DFT results

With HSE06-D3(BJ)//r2SCAN+rVV10, we obtain for the reaction O-H* + Hf(NMe2)4 → O-Hf(NMe2)3* + HNMe2 (Hf(NMe2)4 = tetrakis(dimethylamido)hafnium) at a full inhibitor layer of pivalic acid (bound by tBuCOOH + OH* → C5H9O2* + H2O; 2.8 per nm²) on amorphous SiO2 with 4.1 OH per nm² (1.45 nm² cell) (remark: not checked against measurements; an unconfirmed saddle; one patch of a glass that a learned potential made; the slab has a lower form) a transition-state energy (relative to the separated reactants) of -0.23 eV and an activation barrier (from the adsorbed state) of 0.53 eV.